Computed values

Na2AgCuI4 (space group P-42m) by r²SCAN (remark: doubtful: the cell and its end members may not have kept one structure) → ΔH_mix relative to Na3CuI4 (P-43m) and Ag3CuI4 (P-43m) 4.770 meV per atom